Computed values

* pristine (0001) facet of α-phase Al2O3, surface Al atom (bonded to 3 O, and to C of the adsorbate; 0.5 Å above the adsorbate-free surface's top heavy atom; one of 2 alike) beside intact adsorbed MgCp2, surface coverage 0.73 nm⁻²: PBEsol ΔSCF on r2SCAN+rVV10 geometries (remark: its lab check passed, but had no case like this; partly dissociated, with a bond stretched by over 18%; its calibration, in a metal, may not carry over) Al 2p3/2 core-level binding energy (CLBE, from the surface's pre-adsorption vacuum level, aligned to one measured peak) 78.00 eV